Ca2GeF8 [C2/m] (on the lattice of Sr2GeF8) was studied in evGW0@r²SCAN, where its calculated electronic band gap equals 10.36 eV.

Within HSE06, Sc₃WN₄ [P2/c, monoclinic] is found to have a calculated electronic band gap of 0.00 eV.

Within HSE06, MgPd2Ga [Fm-3m] is found to have a calculated electronic band gap of 0.00 eV.

Pd₃S [Cmcm, orthorhombic] (-2% biaxial strain in the (010) plane) was studied in WC, where its calculated electronic band gap equals 0.00 eV.